Simulation summary

rev-vdW-DF2 predicts that 1T-Se2Sn (+3.6% shear strain between [1-100] and [0001]) has an energy relative to the unstrained cell of 0.944 meV/atom and a shear stress of 0.304 GPa. SevenNet-l3i5 (machine-learned potential) predicts that Heusler Co2GaMn (Fm-3m, No. 225) (+3% uniaxial strain along [110]) has an energy relative to the unstrained cell of 4.615 meV/atom and a uniaxial stress, positive in tension of 4.640 GPa. PET-OMAD-S (machine-learned potential) predicts that intermetallic YScPb (I4/mmm, No. 139) (-0.75% biaxial strain in the (001) plane) has an energy relative to the unstrained cell of 1.074 meV/atom and a mean in-plane stress, positive in tension of -0.886 GPa. DFT (PBEsol) gives KCuH3 (potassium copper hydride) (I4/mcm, No. 140) (+3% biaxial strain in the (001) plane) an energy relative to the unstrained cell of 2.258 meV/atom and a mean in-plane stress, positive in tension of 1.359 GPa. PET-OMat-S (machine-learned potential) predicts that Ge3Ni2Pd2Si (Pm, No. 6) (+3% biaxial strain in the (001) plane) has an energy relative to the unstrained cell of 12.43 meV/atom and a mean in-plane stress, positive in tension of 4.318 GPa. MACE-MPA-0 (machine-learned potential) predicts that As2Ga5InN4 (Cm, No. 8) (+1.5% uniaxial strain along [010]) has an energy relative to the unstrained cell of 0.955 meV/atom and a uniaxial stress, positive in tension of 1.294 GPa. MACE-MPA-0 (machine-learned potential) predicts that Cu2InGaO4 (copper indium gallium oxide) (P-3m1, No. 164) (-1.2% biaxial strain in the (0001) plane) has an energy relative to the unstrained cell of 2.519 meV/atom and a mean in-plane stress, positive in tension of -2.607 GPa. DFT (PBEsol) predicts that Al2AsP (R3m, No. 160) (+1.2% biaxial strain in the (0001) plane) has an energy relative to the unstrained cell of 3.200 meV/atom and a mean in-plane stress, positive in tension of 1.993 GPa. PET-OMAD-S (machine-learned potential) predicts that GeSi3TaTi (C2, No. 5) (-3.6% biaxial strain in the (100) plane) has an energy relative to the unstrained cell of 44.88 meV/atom and a mean in-plane stress, positive in tension of -14.78 GPa. optB88-vdW gives TiW2MoS8 (P3m1) (-1.5% uniaxial strain along [11-20]) an energy relative to the unstrained cell of 2.573 meV/atom and a uniaxial stress, positive in tension of -3.067 GPa. DFT (PBEsol) predicts that AlGaPSb (Pmm2, No. 25) (+2.25% shear strain between [010] and [001]) has an energy relative to the unstrained cell of 1.735 meV/atom and a shear stress of 1.021 GPa. DFT (PBEsol) predicts that Cs3AgO (cesium silver oxide) (P6_3/mmc, No. 194) (-2% biaxial strain in the (10-10) plane) has an energy relative to the unstrained cell of 2.488 meV/atom and a mean in-plane stress, positive in tension of -0.475 GPa. SevenNet-0 (machine-learned potential) gives intermetallic PtNi3Al4 (P4/mmm, No. 123) (-1.5% uniaxial strain along [110]) an energy relative to the unstrained cell of 0.883 meV/atom and a uniaxial stress, positive in tension of -1.503 GPa. DFT (PBEsol) predicts that Ba2HfZrP4 (P4mm) (+1% biaxial strain in the (001) plane) has an energy relative to the unstrained cell of 2.501 meV/atom and a mean in-plane stress, positive in tension of 1.477 GPa. DFT (r2SCAN) gives a two-dimensional (2D) nanosheet of GaTe (gallium telluride) (+1.5% biaxial strain in its plane) an energy relative to the unstrained cell of 3.541 meV/atom and a mean in-plane stress, positive in tension of 1.155 N/m. PET-OMat-S (machine-learned potential) gives SrCaCu2O4 (strontium calcium copper oxide) (P4/mmm, No. 123) (-3% biaxial strain in the (110) plane) an energy relative to the unstrained cell of 18.58 meV/atom and a mean in-plane stress, positive in tension of -8.128 GPa.